DFT results

Calculations on MnZnGe (space group I4/mmm) with HSE06 yield a near-Fermi-level density of states (DOS, window half-width ≈ 0.4 eV) of 0.207 states/eV per atom, a spin polarization ratio near the Fermi energy of 22.31 % and a maximum spin magnetic moment on a single atom of 4.107 Bohr magnetons.
With LAK, we obtain for Al3Cr8B (space group P422) (on the lattice of W8Al3B) a near-Fermi-level density of states (DOS, window half-width ≈ 0.4 eV) of 0.751 states/eV per atom.
Calculations on Li2PdY3 (space group P4/mmm) with r2SCAN yield a near-Fermi-level density of states (DOS, window half-width ≈ 0.4 eV) of 0.884 states/eV per atom and a highest Γ-point phonon frequency of the simulation cell of 339.9 cm-1.
Calculations on Mg3HfZr5 (space group Cm) with LDA yield a near-Fermi-level density of states (DOS, window half-width ≈ 0.4 eV) of 0.887 states/eV per atom.
Calculations on Ga6N2P2BiSb (space group P1) with PBEsol yield a near-Fermi-level density of states (DOS, window half-width ≈ 0.4 eV) of 0.178 states/eV per atom, a highest Γ-point phonon frequency of the simulation cell of 564.7 cm-1 and a mixing energy relative to Ga3NPSb and Ga3NPBi in the Cm structure of 4.396 meV per atom.
With rMS-RPBEl, we obtain for Al4Re3MnY2C2 (space group Fmmm) a near-Fermi-level density of states (DOS, window half-width ≈ 0.4 eV) of 0.499 states/eV per atom, a spin polarization ratio near the Fermi energy of -2.49 % and a maximum spin magnetic moment on a single atom of 2.022 Bohr magnetons.
Calculations on MoNb3S8 (space group R3m) with HSE06+D3(BJ) yield a near-Fermi-level density of states (DOS, window half-width ≈ 0.4 eV) of 0.440 states/eV per atom.
With PBEsol, we obtain for Al6Pd4RuCo (space group I4/mmm) a near-Fermi-level density of states (DOS, window half-width ≈ 0.4 eV) of 0.330 states/eV per atom, a Voigt–Reuss–Hill shear modulus of 75.18 GPa, a VRH Young's modulus of 198.1 GPa, a highest Γ-point phonon frequency of the simulation cell of 366.1 cm-1, a Poisson's ratio (Hill) of 0.317 and a longitudinal acoustic velocity (polycrystalline average) of 6.047 km s⁻¹.